Na3Ag2F5 (R-3m) by DFT (PBE) -> theoretical energy gap 1.62 eV